First-principles data

GaCuTa₄ (space group I422, tetragonal) by r2SCAN-L → DOS near EF (about ±0.2 eV) 0.636 states/eV per atom
Cu₂Si (space group Fm3̄m, cubic), on the lattice of Cu2Ge by WC → DOS near EF (about ±0.2 eV) 0.394 states/eV per atom, mean Fermi velocity ⟨vF⟩ 10.23 10⁵ m/s
Ga₂InFe₆Ti₃ (space group Immm, orthorhombic) by PBEsol+DMFT → max. long-lived d moment (PM state) 0.546 μ_B, max. instantaneous d moment 1.794 μ_B, quasiparticle mass renormalisation 1.620
ScCsTe₂ (space group R3̄m, rhombohedral) by SevenNet-l3i5 (machine-learned potential) → bulk elastic modulus 28 GPa